Calculated properties

Task: estimate the r²SCAN ΔSCF on r²SCAN+rVV10 geometries result for a surface Pd atom (bonded to 9 Pd, and to Ti of the adsorbate; level with the adsorbate-free surface's top heavy atom; one of 3 alike) beside the adsorbed product of the step TiCl4 → TiCl3* + Cl* on adsorbate-free Pd(111) (adsorbed at an areal density of 0.95/nm²) (remark: its lab check passed, but had no case like this; the product may have lower forms).
Answer: E_B(Pd 3d5/2) (E_F = 0, calibrated to one experimental line) 335.45 eV, ΔE_B(Pd 3d5/2) relative to the substrate line 0.37 eV, initial-state contribution to the Pd 3d5/2 core-level shift relative to the substrate peak -0.04 eV and final-state contribution to the Pd 3d5/2 core-level shift relative to the substrate peak 0.41 eV